Compound & Symmetry & Case & Method & Remark & Result & experimental value \\
\hline
Ta-Pt compound TaPt5 & C2/m & (001) in-plane biaxial strain of +3% & r²SCAN & - & maximum distance from Pt to its first-shell neighbors 2.967 angstrom; strain perpendicular to the (001) plane -3.212 % & - \\
AgCu2Sn2 & P-6m2 & - & AM05 & - & DOS within ~0.2 eV of E_F 0.359 states/eV per atom & - \\
4H-ZnS & P63mc & +4.5% shear strain between [1-100] and [11-20] & r²SCAN & - & average nearest-neighbor distance ⟨d_NN⟩ 2.326 angstrom; smallest first-neighbour distance of zinc 2.326 angstrom; maximum distance from Zn to its first-shell neighbors 2.343 angstrom & - \\
Ni-Au-Al compound Ni4AuAl3 & P4/mmm & - & GGA-PBEsol & - & room-temperature resistivity 7.9 uOhm cm & - \\
Ta-Fe-Mn compound Ta2Fe3Mn & R-3m & - & HSEsol & - & atomic volume 13.8 A^3/atom & - \\
Ba4AsI5 & C2/m & - & HSE & - & frequency of the lowest Γ-point optical mode (negative values denote imaginary frequencies) 19.17 cm-1 & - \\
Ni-Pt-Co compound NiPt5Co2 & I4/mmm & - & PET-OMat-S (machine-learned potential) & - & formation energy from the elements -0.07 eV atom⁻¹ & - \\
chromium tungsten antimonide Cr3WSb8 & P422 & (110) in-plane biaxial strain of -2.4% & optPBE-vdW & - & calculated energy gap 0.00 eV & - \\
Sc2InGaN4 & C2/m & - & r²SCAN & - & frequency of the lowest Γ-point optical mode (negative values denote imaginary frequencies) 111.0 cm-1; average ε_∞ 8.119; directionally averaged long-wavelength refractive index 2.849 & - \\
ZrSiO4 (zirconium silicate) & F-43m & - & HSE & - & calculated energy gap 6.41 eV & ZrSiO4 (amorphous): band gap 6.0 eV \\
Sc2Ni2Zn & Immm & - & r²SCAN+rVV10 & doubtful: it includes the strain energy of another functional's geometry & formation energy from the elements -0.50 eV atom⁻¹ & - \\
Ga3AlN2P2 & Amm2 & - & r²SCAN+rVV10+SOC & - & formation energy from the elements -0.49 eV atom⁻¹ & - \\